First-principles data

DFT (PBEsol) predicts that a (001)-oriented film of Ga$_2$PtLa (thickness ≈ 9 Å, indices referred to the ordered cell, Sn substituted for the outermost Ga) has a vacuum work function of 4.3 eV.

DFT-LDA gives the Al$_8$Cu$_2$Co$_3$ (110) surface (Cmmm, orthorhombic) (film thickness 19.6 Å) a vacuum work function of 4.3 eV.

GAM predicts that the Ru2PtCuAl2(1 1 0) surface (P4/mmm) (8.5 Å thick film) has a vacuum work function of 4.6 eV.

r2SCAN meta-GGA predicts that an ultrathin sheet of NbTe$_2$ (P6$_3$/mmc, hexagonal) (1L) has a vacuum work function of 4.7 eV.

EV93 predicts that the CuLaMg (10$\bar{1}$0) surface (P$\bar{6}$2m, hexagonal) (film thickness 19.8 Å) has a vacuum work function of 2.5 eV.

SG4 gives the Zn$_2$Pd$_8$As (001) surface (Immm, orthorhombic) (film thickness 19.7 Å) a vacuum work function of 4.9 eV.

r2SCAN meta-GGA predicts that the (110) surface of YHf4Co5 (P4/mmm) (8.9 Å film) has a vacuum work function of 4.0 eV.

vdW-DF predicts that a (001)-oriented film of Cu$_4$Pt$_2$La$_3$ (~8 Å thick ({10-11} of the parent hexagonal lattice), outermost Cu replaced by Ag) has a vacuum work function of 3.2 eV.